Computed values

According to DD-PBE0 on HSE06 geometries, a hydrogen interstitial defect next to iron incorporated on the gallium sublattice in monoclinic gallium(III) oxide (charge 0, spin 2, on the Ga site with 6 O at a mean 2.00 Å, about C1 symmetry, nucleus: O with 1 H at 0.99 Å, 2 Ga at 1.90 to 2.07 Å and 1 Fe at 2.30 Å, 2.3 Å from the atom with the most spin) has an isotropic hyperfine parameter a for ¹⁷O of -10.2 MHz, a ¹⁷O anisotropic HFCC A_aniso (A∥ = A_iso + 2A_aniso) of -1.43 MHz, a ¹⁷O quadrupole coupling constant of 5.50 MHz and a spin density integrated over the atom's Voronoi cell of 0.024 electrons. At the PBEsol level, zinc blende GaN with Dy on 4.17% of the cation sites (stress-free, one quasi-random Ga46Dy2N48 cell) (remark: not checked against measurements) shows an a-axis length of 4.529 Å. At the r²SCAN+rVV10 level, BCl3 on GaN(10-10) with every top Ga capped by one OH and every top N capped by one H (undissociated, 1.01 molecules/nm²) (remark: at best metastable, as a reacted form is lower in r2SCAN+rVV10; a bond of the surface opens) shows a surface deformation energy of 2.65 eV, an adsorbate deformation energy of 2.55 eV, an interaction energy of the strained adsorbate and surface in the distortion/interaction analysis of -6.93 eV, an Ec^nl contribution to E_ads of -0.38 eV, an adsorption ΔZPE of 0.02 eV and an ω_max of the adsorbate (harmonic) of 1181 1/cm. According to HSE06, a near-interface V_Si at SiO2/relaxed Si0.5Ge0.5(001) (3.3 angstroms inside the Si0.5Ge0.5 from interface 2, at a site with 2 Ge and 2 Si bonds) (remark: one site in one model; one charge is only metastable; a nearby site is lower; a lower state of another sort isn't counted; includes a wider rearrangement of the stack; this method missed its lab check) has a thermodynamic charge-state transition energy (+1/0) from the valence band top of Si0.5Ge0.5 of -0.23 eV, an energy from the +1/0 defect transition level up to the Si0.5Ge0.5 CBM of 1.16 eV, a trap energy ET − EV for the +1/0 transition, with respect to the a-SiO2 valence band of 4.03 eV and an EC − Et (+1/0, a-SiO2) of 3.44 eV. At the HSE06 level, silicon incorporated on the hafnium sublattice next to niobium incorporated on the hafnium sublattice in monoclinic hafnia in P2_1/c (N↑ − N↓ equivalent to 1 μB at q = -2 and 2 μB at q = -3) (remark: may be a broken-symmetry spin state; the pair isn't bound at some charges; the host also self-traps holes; such energies were too low in their lab check) shows a classical (Franck-Condon) emission energy for radiative hole capture at charge -3 of 4.15 eV. At the r²SCAN+rVV10//rev-vdW-DF2 level, the reaction Hf(HN(CH3)2)(N(CH3)2)3(NH2)* → Hf(N(CH3)2)3(NH2)* + HN(CH3)2* on Hf/N-terminated HfN(100) (remark: this method puts whole depositions too far uphill) shows a ΔrE for separately adsorbed species of -0.78 eV. According to r²SCAN on r²SCAN+rVV10 geometries, 2H-WS2 (P63/mmc) with Cl on 1.56% of the S sites (5.7×10²⁰ cm⁻³) (bulk layered crystal, periodic array of neutral dopants, at the undoped r2SCAN+rVV10 lattice, site symmetry m, no spin-orbit coupling) (remark: not checked against measurements; another form is close in energy, and other methods may prefer it; one dopant per cell can't show mixed charge states) has a free carriers per dopant in the host bands of 0.00. According to HSE06, Co on Ti's site in rutile TiO2 in P42/mnm (charge -1, spin 2, about D2h symmetry, nucleus: Ti with 6 O at 1.94 to 1.99 Å, 3.55 Å from the atom with the most spin, mean of 4 alike) (remark: hardly checked against measurements for such a metal; the ground state is unsure) has a ⁴⁷Ti principal hyperfine coupling constant (smallest in magnitude) of 0.04 MHz, a principal titanium-47 hyperfine parameter of intermediate magnitude of -0.07 MHz, a principal value of A(⁴⁷Ti) with the largest magnitude of -0.55 MHz and a core correction A1c to the isotropic ⁴⁷Ti HFCC of 0.10 MHz. At the r²SCAN on HSE06 geometries level, Ag on Si's site in zinc-blende SiGe in F-43m (an ordered alloy, charge -2, spin 1/2, about C1 symmetry, nucleus: Si with 4 Ge at 2.40 Å, 6.04 Å from the atom with the most spin) shows a spin density integrated over the atom's Voronoi cell of 0.018 electrons. According to r²SCAN+rVV10, zinc blende Al0.75Sc0.25N with Si on 2.08% of the cation sites and C on 2.08% of the anion sites (stress-free, one quasi-random Al35Sc12SiCN47 cell) has an average Bader charge per Al atom of 2.48 e, an average Bader charge per Sc atom of 1.87 e, an average Bader charge per Si atom of 3.05 e, an average Bader charge per N atom of -2.33 e and an average Bader charge per C atom of -2.99 e. According to PBEsol on HSE06 geometries, carbon incorporated on the nitrogen sublattice next to boron incorporated on the silicon sublattice in disilicon dinitride oxide (Si2N2O) in Cmc2_1 (charge -1, spin 1/2, about C1 symmetry, nucleus: Si with 1 O at 1.63 Å, 2 N at 1.72 to 1.75 Å and 1 C at 1.81 Å, 1.81 Å from the atom with the most spin) (remark: the isotropic part lacks core polarization) has a Si-29 contact hyperfine constant of 35.9 MHz and an axial spin-dipolar term b of the ²⁹Si A-tensor (A∥ = a_iso + 2b) of -1.79 MHz. At the RPBE//rev-vdW-DF2 level, *SiBr3I → *SiBr2I + *Br on Mo5Si3(110) (Si-terminated) (remark: DFT didn't follow the whole path; the reactant is unbound in this method, so this means little) shows an activation energy from the adsorbed reactant of 0.19 eV. At the HSE06 level, zirconium incorporated on the aluminum sublattice next to calcium incorporated on the aluminum sublattice in α-aluminum oxide (charge -1, spin 1/2, about C3 symmetry, nucleus: Ca with 6 O at 2.09 to 2.29 Å, part of the defect, 2.84 Å from the atom with the most spin) shows a calcium-43 NQCC of -4.42 MHz, an electric field gradient asymmetry parameter of 0.00, a spin density integrated over the atom's Voronoi cell of 0.048 electrons, a site-projected net spin of s character (PAW sphere) of 0.002 electrons and a d-orbital spin population in the atom's PAW sphere of 0.036 electrons. According to r²SCAN on r²SCAN+rVV10 geometries, a C atom (bonded to H and 2 C, and to 2 Co of the surface; one of 2 alike) of intact adsorbed thiophene on pristine Co(0001) (adsorbed at an areal density of 1.19/nm²) (remark: at best metastable, as a reacted form is lower) has a C Bader charge (ground state) of -0.15 e, a Bader charge on C in the core-hole state, including the charge of the hole of -1.21 e and a gain in QTAIM electron population of the adsorbate due to the core hole (exaggerates the charge transfer) of 0.84. According to HSE06 on r²SCAN geometries, an O atom (bonded to 3 In; 2.62 Å from the defect) at an O vacancy holding one H (charge -1; as H on metal; the missing O was bonded to 3 In and 1 Zn; nearest metals In at 1.8 Å, In at 2.2 Å, Zn at 2.2 Å, In at 2.3 Å and Zn at 3.7 Å) in amorphous 2:1:2 indium-gallium-zinc oxide (remark: such values missed their lab check; a learned potential made the glass; it may ionize in a larger cell; metals trap two of the electrons, and in HSE06 such forms are almost never as stable as charge +1) has an electric quadrupole coupling constant C_Q of the O-17 nucleus of 3.82 MHz. At the r²SCAN ΔSCF on r²SCAN+rVV10 geometries level, a C atom (in a molecule with no bond to the surface; bonded to 2 O and C) of intact adsorbed EtCOOH on β-Si3N4 (0001) with surface densities of 6.0 nm⁻² for NH2 and 6.0 nm⁻² for NH (adsorbed at an areal density of 0.67/nm²) (remark: not checked against measurements) shows an initial-state part of the C 1s shift (relative to C bonded to 2 O and C in gaseous EtCOOH) of -1.03 eV. According to LAK with a full core hole on r²SCAN geometries, an O atom (neighbours Zn at 1.92 Å (which has 4 O), Zn at 1.94 Å (3 O), Zn at 2.05 Å (4 O), In at 2.14 Å (6 O); 2.52 Å from the defect) at an O vacancy (charge 0; the missing O was bonded to 2 In and 2 Zn; nearest metals Zn at 1.7 Å, In at 1.8 Å, In at 2.1 Å, Zn at 2.9 Å and Zn at 3.5 Å) in amorphous In-Zn oxide (In:Zn = 1:2) (1 eV broadening, energy scale calibrated to ZnO's measured peak) (remark: such values missed their lab check; a learned potential made the glass; it may ionize in a larger cell) has an oxygen K-edge XAS onset (0.25 Mb cross-section threshold) of 531.86 eV, a spectral centroid Ec of the oxygen K-edge absorption in the range 528 to 548 eV of 538.77 eV, an O K-edge XANES peak energy (peak 1 of 4) of 533.9 eV, a photon energy of O K-edge absorption peak 2 of 4 of 537.0 eV, an O K-edge absorption peak energy (3rd of 4 peaks) of 539.2 eV and an O K-edge XANES peak energy (peak 4 of 4) of 546.3 eV. At the LAK on r²SCAN geometries level, an O atom (bonded to 1 In, 2 Ga and 1 Zn; 2.97 Å from the defect) at an O vacancy with one H 3.4 Å away (charge -1; as H on metal; the missing O was bonded to 1 In, 1 Ga and 2 Zn; the metals nearest to the vacant site are In at 1.4 Å, In at 2.1 Å, In at 2.1 Å, Zn at 3.0 Å and Ga at 3.4 Å) in amorphous 4:2:3 indium-gallium-zinc oxide (remark: such values missed their lab check; a learned potential made the glass; metals trap two of the electrons, and in HSE06 such forms are almost never as stable as charge +1) shows an electric quadrupole coupling constant C_Q of the O-17 nucleus of 2.57 MHz. According to HSE06, Co on Hf's site in HfZrO4 in Pc (polar orthorhombic phase, Hf and Zr in alternate (001) planes, charge -2, spin 3/2, about C1 symmetry) has a sum of Co atomic spin populations of 2.77 electrons, a sum of Hf atomic spin populations of 0.01 electrons, a sum of O atomic spin populations of 0.21 electrons and a sum of Zr atomic spin populations of 0.01 electrons. At the RPBE on rescaled r²SCAN geometries level, an isolated [100] wire in vacuum, 0.73 nm in diameter, of palladium monosilicide (PdSi) in Pnma (16-atom Pd8Si8 repeat unit, axial transport at 300 K) (remark: not checked against measurements; partly reconstructed from the ideal cut) shows a conductance in the ballistic limit (Fermi energy shifted by -0.2 eV) of 3.09 G₀, a conductance in the ballistic limit (Fermi energy shifted by -0.1 eV) of 3.04 G₀, a conductance in the ballistic limit (Fermi energy shifted by +0.1 eV) of 3.30 G₀ and a conductance in the ballistic limit (Fermi energy shifted by +0.2 eV) of 2.08 G₀. According to B3LYP-D4/C-PCM, the transition state in the aqueous cleavage of the Si-H bond of SiH2(SiH3)-H (a cluster model of silicon) by water (helped by H3PO4) (3 further explicit waters, etchant at 1 mol/L, direct path with no adduct; at this point: Si-O forms, Si-H breaks and 3 H transfers) has a d(Si–H) for the bond to the leaving group of 1.735 Å, a magnitude of the imaginary frequency ν‡ of 789 1/cm, a forming Si–O bond distance of 1.946 Å and an angle θ between the incipient bond and the bond to the leaving group (LG) of 176 degrees. According to r²SCAN with a full core hole, an O atom (neighbours Ga at 1.84 Å (which has 4 O), Ga at 1.86 Å (4 O), Zn at 1.95 Å (4 O)) in amorphous Ga-Zn-O with Ga:Zn = 1:1 (defect-free cell from quench 8, reconstructed into a lower-energy geometry, 1 eV spectral smearing, energy scale anchored to the experimental peak of ZnO) (remark: such values missed their lab check; a learned potential made the glass) has an oxygen K-edge XAS onset (0.25 Mb cross-section threshold) of 532.70 eV, a spectral centroid Ec of the oxygen K-edge absorption in the range 528 to 548 eV of 538.66 eV, an O K-edge XANES peak energy (peak 1 of 3) of 535.3 eV, a photon energy of O K-edge absorption peak 2 of 3 of 537.7 eV and an O K-edge absorption peak energy (3rd of 3 peaks) of 546.9 eV. According to rev-vdW-DF2, the band of the antisymmetric deformation of CH3 bonded to Al (mixed with the antisymmetric deformation of CH3 bonded to Al and Mo; 2 modes per cell) at the reacting site after the step AlMe3 → AlMe2* + Me* on bare Mo(110) surface (cell covering 1.1 square nanometres) (remark: not checked against measurements; the product may have lower forms) has an IR intensity per cell with the field normal to the surface of 2.0 km/mol. According to HSE06 on r²SCAN geometries, the 48 Ga atoms in amorphous Ga-Zn-O with Ga:Zn = 2:1 (quenched sample no. 7, free of defects) (remark: such values missed their lab check; a learned potential made the glass) has a ⁷¹Ga C_Q magnitude averaged over all sites of 17.3 MHz, a mean absolute ⁷¹Ga C_Q of the 42 GaO4 sites of 17.0 MHz and a mean absolute ⁷¹Ga C_Q of the 6 GaO5 sites of 19.3 MHz. According to r²SCAN ΔSCF, a hydrogen interstitial defect next to a vacant oxygen site in alpha-quartz germania (charge -1, atom: O with 1 H at 0.97 Å, 2 Ge at 2.01 to 2.02 Å and 2 O at 2.52 to 2.53 Å, part of the defect) (remark: such values missed their lab check) has a ΔEB(O 1s) relative to the perfect crystal of -0.81 eV, an initial-state component of the oxygen 1s XPS chemical shift, referenced to the defect-free host of -0.81 eV and a final-state contribution to the O 1s core-level shift relative to the perfect crystal of 0.00 eV. According to r2SCAN, a Ga atom (bonded to 4 O; 3.35 Å from the defect) at an O vacancy holding one H (charge -1; as H on metal; the missing O was bonded to 1 Ga and 3 Zn; nearest metals Ga at 1.8 Å, Zn at 2.1 Å, Zn at 2.2 Å, Zn at 2.8 Å and Zn at 3.2 Å) in amorphous Ga-Zn-O with Ga:Zn = 1:2 (remark: such values missed their lab check; a learned potential made the glass; metals trap two of the electrons, and in HSE06 such forms are almost never as stable as charge +1) has a ⁷¹Ga quadrupole coupling constant (C_Q) of 21.0 MHz and a quadrupolar asymmetry parameter ηQ of 0.56. At the rev-vdW-DF2 level, the band of the O-H stretch of weakly hydrogen-bonded OH bonded to Si (the higher in wavenumber of 2 such; 2 modes per cell) at the reacting site before the step O-H* + SiMe3(NMe2) → O-SiMe3* + HNMe2 on α-cristobalite SiO2(101) with 4.9 single silanols per nm² (1.6 nm² cell) shows a mean length of the bonds involved in the stretch of 0.976 Å. According to RPBE on r²SCAN geometries, copper incorporated on the aluminum sublattice in Ru2Al3 in I4/mmm (most stable of the symmetry-inequivalent sites) (remark: not checked against measurements) has a heat of solution of copper (references: bulk Cu and bulk Al) of 1.63 eV. According to ωB97M-V/C-PCM//B3LYP-D4 with no outer waters, the reaction [Rh(NH3)5(H2O)]³⁺ + NH3 ⇌ [Rh(NH3)6]³⁺ + H2O in aqueous solution (remark: the same calculation in ωB97M-V/SMD missed its lab check) has a log₁₀ K_bind (25 °C) of 10.0. According to optB86b-vdW on r²SCAN geometries, vacancy-assisted tantalum migration in niobium trialuminide (NbAl3) in I4/mmm (on the Al sublattice, in a pair with one Al vacancy) (remark: the same calculation in r2SCAN missed its lab check; an upper bound) has an activation energy for diffusion with a frozen-in vacancy concentration of 0.80 eV. According to r²SCAN+rVV10, the reaction Si-O + H2S → Si-SH + H-O of one molecule with one Si-O bond in glassy phosphosilicate network of composition Si32P4O74 with 0.125 P atoms per Si (3 typical bonds, averaged) (remark: this method missed its lab check on reaction energies; the glass is a bond-switching model) has an energy change on reaction, starting from the free gas and the gas-free glass (negative when favoured) of 1.28 eV. At the r2SCAN level, Sc on Zr's site next to interstitial H in monoclinic ZrO2 in P21/c (charge 0) shows a q_Bader(O) for one atom 5.3 Å from the defect center of -1.35 e.